Within r2SCAN+rVV10 shifted to the HSE06 gap, Ba3PdAs2 (Pnma) is found to have a n(0) of 3.29, an ε_inf of 10.8, an optical constant n at 589 nm of 3.91, a long-wavelength refractive-index anisotropy of 0.196, a birefringence at 589 nm of 0.128 and a direct absorption edge (α = 1 μm⁻¹) of 0.91 eV.
Within r2SCAN+rVV10 shifted to the HSE06 gap, Cs2SrCl4 (Pbam) is found to have a n(0) of 1.60, an ε_inf of 2.56, an optical constant n at 589 nm of 1.62, a long-wavelength refractive-index anisotropy of 0.009, a birefringence at 589 nm of 0.010 and an Abbe no. of 49.
Within r2SCAN shifted to the HSE06 gap, PbTaF7 (P2_1/m) is found to have a n(0) of 1.69, an ε_inf of 2.84, an optical constant n at 589 nm of 1.70, a long-wavelength refractive-index anisotropy of 0.013, a birefringence at 589 nm of 0.014 and an Abbe no. of 54.
Li4TlSbO6 (C2/m) was studied in r2SCAN shifted to the HSE06 gap, where its n(0) equals 1.96, its ε_inf equals 3.83, its optical constant n at 589 nm equals 2.01, its long-wavelength refractive-index anisotropy equals 0.077, its birefringence at 589 nm equals 0.081 and its Abbe no. equals 23.